Simulation summary

| crystal | symmetry | functional | remark | mixing energy relative to NaLiS<sub>2</sub> and NaLiSe<sub>2</sub> in the P3m1 structure [meV atom⁻¹] |
|---|---|---|---|---|
| NaLiSeS | P3m1, no. 156 | revPBE | doubtful: the cell and its end members may not have kept one structure | 15.68 |